DFT results

1. monoclinic ZrAuGa (#12): DFT (r2SCAN) λep 0.660, average distance an electron travels between collisions at room temperature 2.989 nm
2. InAuSn (F-43m): DFT (PBEsol) (remark: doubtful: two programs disagree under PBEsol) λep 0.437
3. NbW (Fd-3m): DFT (PBEsol) λep 0.269, average distance an electron travels between collisions at room temperature 15.26 nm
4. cubic Y2CuPd (#225): DFT (r2SCAN) λep 0.510, average distance an electron travels between collisions at room temperature 5.164 nm
5. cubic NbTa2Mo (#225): DFT (r2SCAN) (remark: doubtful: two programs disagree under PBEsol) λep 0.740
6. Hf3CN2 (Immm): DFT (r2SCAN) λep 0.542, average distance an electron travels between collisions at room temperature 7.937 nm
7. Mo3Al5 (Cmmm): DFT (r2SCAN) λep 0.566, average distance an electron travels between collisions at room temperature 3.339 nm
8. cubic Ti3Zn (#223): DFT (r2SCAN) λep 0.558, average distance an electron travels between collisions at room temperature 3.067 nm